formula	symmetry	case	method	remark	result
Sr2Cr2OTe2F2	I4/mmm, tetragonal	at 12 GPa	DFT-PBEsol	-	mean atomic volume 15.7 Å³/atom
weberite-type La3TaO7	-	uniaxially strained by -1% along [100]	r2SCAN+D3(BJ)+SOC	-	mean atomic volume 14.8 Å³/atom
Cs3PS3	R3m, rhombohedral	[1-100] axis strained by +1.5%, remaining dimensions unchanged	DFT-r2SCAN	-	theoretical energy gap 2.76 eV
Sr2BeAs2	Cmc21	-	DFT-PBEsol	-	formation energy per atom -0.89 eV per atom
Na2Li4PSb	Pmm2, orthorhombic	-	PBEsol+D4	doubtful: it relaxed to a cell whose proportions differ from the given one's by over 8%	formation energy per atom -0.51 eV per atom
LaZr2N3	I4/mmm, tetragonal	-	DFT-PBEsol	-	bulk elastic modulus 197 GPa
Mg2Be4S3Se3	P3m1	-	DFT-r2SCAN	-	formation energy per atom -1.17 eV per atom
CoNiSn2	P-3m1	-	PET-OMat-S (machine-learned potential)	-	lowest q = 0 optical phonon frequency ν_opt (minus sign if imaginary) 135.9 cm^-1
In2GaAlAs3P	Cm, monoclinic	+2% (001) biaxial strain	DFT-HSE06	-	lattice constant a 13.96 angstrom; b-axis lattice constant 4.210 angstrom; cell length c 7.063 angstrom; mass per unit volume 4.743 g/cm³; ⟨dNN⟩ 2.478 angstrom; shortest bond length from In to its first coordination sphere 2.573 angstrom
ScInAl2N4	R3m, rhombohedral	+0.5% (0001) biaxial strain	revTPSS	-	theoretical minimum direct energy gap 2.485 eV
Mg2Sc2Ag3Zn	P-4m2, tetragonal	-	DFT-HSE06	-	mean atomic volume 18.9 Å³/atom
InGaAs2O8	Immm, orthorhombic	-	HISS	-	me* 0.29 m₀